Simulation summary

r²SCAN+rVV10 run on adsorbed C2H2 on alpha-cristobalite SiO2(101), 4.9 single SiOH/nm², adsorbed without dissociation, 0.61/nm² (remark: at best metastable, as a reacted form is lower in r2SCAN+rVV10) finished: shortest nonbonded distance from adsorbate H to surface O = 2.10 Å, largest change in C-H bond length on adsorption = 0.011 Å, largest change in C-C bond length on adsorption = 0.004 Å
r²SCAN+rVV10 run on CHF3 adsorbed on 4H-SiC(0001), with one OH on each top Si atom, coverage 1.02 per nm², intact (remark: an idealized termination) finished: shortest nonbonded distance from adsorbate H to surface O = 2.26 Å, largest change in C-F bond length on adsorption = 0.008 Å, largest change in C-H bond length on adsorption = 0.000 Å